{"formula": "RhAlF6", "sg": "R-3, no. 148", "case": "+1.5% axial strain in the [1-100] direction", "xc": "r2SCAN meta-GGA", "static relative permittivity": 5.0}
{"formula": "Li6PO5Cl", "sg": "F-43m, no. 216", "xc": "r2SCAN+D4", "static relative permittivity": 22.9}
{"formula": "As2SnSe5", "sg": "P1, no. 1", "xc": "r2SCAN+D3(BJ)", "static relative permittivity": 9.2}
{"formula": "ordered MgSe0.75Te0.25", "sg": "Cm, no. 8", "case": "-1% axial strain in the [010] direction", "xc": "r2SCAN meta-GGA", "static relative permittivity": 7.0}
{"formula": "RbBrF2", "sg": "R-3m, no. 166", "case": "-2.25% equibiaxial strain in (0001)", "xc": "GGA-PBEsol", "static relative permittivity": 5.2}
{"formula": "SnCs2Cl4IBr", "sg": "I4mm, no. 107", "xc": "PBEsol+D3(BJ)-ATM", "remark": "doubtful", "static relative permittivity": 6.9}
{"formula": "BiRbKCsF6", "sg": "R3, no. 146", "xc": "r2SCAN meta-GGA", "static relative permittivity": 7.4}
{"formula": "Sr2TaNbF14", "sg": "Pm", "case": "+1.5% biaxial strain in the (001) plane, other dimensions held", "xc": "r2SCAN meta-GGA", "static relative permittivity": 9.3}
{"formula": "CsSbCl6", "sg": "R-3, no. 148", "case": "+1.2% equibiaxial strain in (0001)", "xc": "r2SCAN meta-GGA", "static relative permittivity": 5.8}
{"formula": "CsICl2", "sg": "P6_3/mmc, no. 194", "case": "at the lattice parameters of RbICl2", "xc": "GGA-PBEsol", "static relative permittivity": 4.8}
{"formula": "AuKCsP", "sg": "P2_1/m, no. 11", "xc": "r2SCAN+D3(BJ)-ATM", "remark": "doubtful", "static relative permittivity": 11.8}
{"formula": "ThNa2P2", "sg": "P-3m1, no. 164", "case": "+4.5% axial strain in the [0001] direction", "xc": "r2SCAN meta-GGA", "static relative permittivity": 21.0}
{"formula": "SnZnAgNaS4", "sg": "I-4, no. 82", "xc": "GGA-PBEsol", "remark": "doubtful", "static relative permittivity": 9.2}
{"formula": "rhombohedral Al4C3", "case": "+1.8% shear deformation between [0001] and [11-20]", "xc": "r2SCAN meta-GGA", "static relative permittivity": 16.0}
{"formula": "La2ZnSiO6", "sg": "R-3, no. 148", "xc": "GGA-PBEsol", "static relative permittivity": 28.3}
{"formula": "Ni3Ti2ZrSi3", "sg": "P3m1, no. 156", "case": "+3% equibiaxial strain in (0001)", "xc": "r2SCAN meta-GGA", "remark": "doubtful", "static relative permittivity": 26.6}